Computed values

r²SCAN run on 2H-WSe2 (P63/mmc), P on Se's site next to Re on W's site, 2H polytype, at the measured lattice, charge 0 (remark: such values missed their lab check, which had only other elements) finished: initial-state W 4f binding-energy shift from the perfect crystal (mean over 2 atoms 2.6 Å from the defect's centre) = -0.17 eV, initial-state Se 3d binding-energy shift from the perfect crystal (mean over 3 atoms 2.6 Å from the defect's centre) = 0.20 eV, initial-state Se 3d binding-energy shift from the perfect crystal (mean over 2 atoms 3.5 Å from the defect's centre, the lower in value of 2 sorts there) = -0.03 eV, initial-state Se 3d binding-energy shift from the perfect crystal (mean over 2 atoms 3.5 Å from the defect's centre, the higher in value of 2 sorts there) = 0.20 eV, initial-state W 4f binding-energy shift from the perfect crystal (mean over 2 atoms 3.5 Å from the defect's centre) = 0.10 eV, initial-state Se 3d binding-energy shift from the perfect crystal (mean over 2 atoms 4.2 Å from the defect's centre) = -0.06 eV